Simulation summary

ordered SnS1.75Se0.25 (R3m, rhombohedral) / PBEsol (remark: doubtful) / reciprocal of the direction-averaged inverse hole effective mass: 0.983 m_0
Zn4PbTe5 (Imm2, orthorhombic) / r²SCAN / reciprocal of the direction-averaged inverse hole effective mass: 0.517 m_0
InGeAsS (P3m1) / rev-vdW-DF2 / reciprocal of the direction-averaged inverse hole effective mass: 0.252 m_0 / G_VRH: 20.15 GPa / VRH Young's modulus: 49.73 GPa / elastic stiffness c11: 93.69 GPa / elastic stiffness c12: 22.37 GPa
SnC7 (P-43m) / EV93 / reciprocal of the direction-averaged inverse hole effective mass: 0.364 m_0
Sn2CdBr6 (C2/m, monoclinic) / r2SCAN+rVV10 / reciprocal of the direction-averaged inverse hole effective mass: 0.815 m_0 / G_VRH: 10.51 GPa / VRH Young's modulus: 26.75 GPa / maximum zone-centre vibrational frequency of the computational cell: 166.2 cm⁻¹ / Poisson's ratio (Voigt–Reuss–Hill average): 0.272
HfIn2Br6 (C2/m, monoclinic) / PBEsol / reciprocal of the direction-averaged inverse hole effective mass: 1.271 m_0
Cd3MgSe2Te2 (Cmm2, orthorhombic) / TASK / reciprocal of the direction-averaged inverse hole effective mass: 0.400 m_0
Ga2Se5 (C2/m, monoclinic) / rVV10 / reciprocal of the direction-averaged inverse hole effective mass: 0.768 m_0 / G_VRH: 14.18 GPa / VRH Young's modulus: 35.61 GPa / Poisson's ratio (Voigt–Reuss–Hill average): 0.255
InB3N4 (P-43m, cubic) / r²SCAN (remark: doubtful) / reciprocal of the direction-averaged inverse hole effective mass: 0.908 m_0
CdCu2SiSTeSe2 (Cm, monoclinic) / PBEsol / reciprocal of the direction-averaged inverse hole effective mass: 0.179 m_0 / G_VRH: 25.81 GPa / VRH Young's modulus: 68.85 GPa / maximum zone-centre vibrational frequency of the computational cell: 450.2 cm⁻¹ / excess enthalpy over a mechanical mixture of Cm Cu2CdSiSTe3 and Cm Cu2CdSiSSe3: 5.213 meV/atom / Poisson's ratio (Voigt–Reuss–Hill average): 0.334
Cd4BeS5 (I-4, tetragonal) / r2SCAN+D4 / reciprocal of the direction-averaged inverse hole effective mass: 0.419 m_0
GaAl2Ag3Se6 (C2, monoclinic) / vdW-DF3-opt1 / reciprocal of the direction-averaged inverse hole effective mass: 0.148 m_0